Computed values

crystal & symmetry & method & lowest zone-centre optic mode frequency (negative when imaginary) [cm^-1] \\
\hline
La-Ta-Ir compound LaTa2Ir2 & I4/mmm, #139 & hybrid DFT (HSE06) & 101.8 \\
Ag-Au-Cd compound AgAu5Cd2 & I4/mmm, #139 & PET-MAD-S 1.6 (machine-learned potential) & 53.55 \\